compound, space group, system, method, remark, result, experiment
Fe6AlGaSi4, "I4/mmm, tetragonal", "+3% [001] uniaxial strain, lateral dimensions fixed", PET-MAD-S 1.6 (machine-learned potential), without LO-TO splitting, highest zone-center phonon 412 cm-1, -
SnGe3Si6, "I-4m2, tetragonal", "ε_[110] = -2%, uniaxial", PBE0, -, theoretical band gap 1.31 eV, -
Ga3AlP2Sb2, "P3m1, trigonal", -, HSE06 hybrid DFT, doubtful, theoretical band gap 0.25 eV, -
scandium(III) selenide, "C2/c, monoclinic", keeping the Sc2S3 lattice, HSE06 hybrid DFT, -, theoretical band gap 0.77 eV, unstrained Sc2Se3 (Fddd): band gap 2.13 eV
In5As4Sb, R3m, at 1 GPa, PET-OMAD-S (machine-learned potential), -, volume 28.9 Å³/atom, -
Na4RaP2, R-3m, -, r2SCAN+D3(BJ)+SOC, -, volume 25.5 Å³/atom, -
In2GaN3, "P-3m1, trigonal", -, DFT-LDA, -, theoretical smallest direct gap 0.671 eV, -
Li2Ga2SSe3, "C2, monoclinic", -, HSEsol, -, volume 21.9 Å³/atom, -
Ca8CoPt, Fm-3m, -, MACE-MPA-0 (machine-learned potential), -, formation energy -0.14 eV/atom, -
Au2Cu, "P-1, triclinic", -, vdW-DF3-opt1, -, volume 15.4 Å³/atom, -
Al5As4Sb, "Imm2, orthorhombic", keeping the Ga5As4Sb lattice, HSE06 hybrid DFT, -, theoretical smallest direct gap 1.563 eV, -
silicon carbide, "Cmmm, orthorhombic", +0.8% (001) biaxial strain, HSE06+D3(BJ), -, "energy relative to the unstrained cell 1.647 meV/atom; mean in-plane stress, positive in tension 2.361 GPa", -